First-principles data

## Cd₃S₂Se₂Zn [Pmm2, no. 25]
Stillinger-Weber (force field) results
atomic volume: 25 Å3/atom

## Al3PN2 [Cmc21], (110) surface, 15.1 Å film
LDA results
electron affinity: 3.6 eV